Calculated properties

Formula & Space group & System & Theory & Remark & Surface energy σ [J/m2] \\
\hline
As1 In2 P1(11-20) surface & R-3m & thickness t = 7.8 Å & r²SCAN & - & 0.60 \\
As1 Ga3 P2(010) surface & Imm2 & thickness t = 11.7 Å & GGA-PBEsol & - & 0.87 \\
Ni1 Pd1 Si2(100) surface & Pmn2_1 & thickness t = 10.2 Å & SevenNet-l3i5 (machine-learned potential) & - & 1.43 \\
Nb1 W4(010) surface & Fmmm & thickness t = 6.7 Å & GGA-PBE & doubtful: it includes the strain energy of another functional's geometry & 3.30 \\
indium antimonide(100) surface & Imm2 & thickness t = 11.2 Å & SevenNet-0 (machine-learned potential) & - & 0.19 \\
O4 Ti1 W1(100) surface & Pmma & thickness t = 5.9 Å & r²SCAN & - & 1.10 \\
RhPd2 & P-3m1 & (0001) surface, 13.5 Å film & r²SCAN & doubtful: it includes the strain energy of another functional's geometry & 1.56 \\
alpha-lithium aluminate(11-20) surface & R-3m & thickness t = 7.1 Å & GGA-PBEsol & doubtful: it includes the strain energy of another functional's geometry & 2.20 \\